HSE06 gives TiW2Al9 intermetallic (Fmmm) a calculated energy band gap of 0.00 eV.
vdW-DF3-opt2 gives Zn substituting for Mg in Mg2NiCu3 (R-3m) (1 in 8) an electronic density of states near the Fermi level (within about 0.4 eV) of 0.391 states/eV per atom.
AM05 predicts that Sn2Ba2S5O (I4/mmm) (remark: doubtful: the cell and its end members may not have kept one structure) has a mixing energy relative to BaSnO3 and BaSnS3 in the Pm-3m structure of 35.37 meV per atom.
PET-OMat-S (machine-learned potential) predicts that Co2NiPt3Si6 (cobalt nickel platinum silicide) (Pm) has an incompressibility of 186 GPa.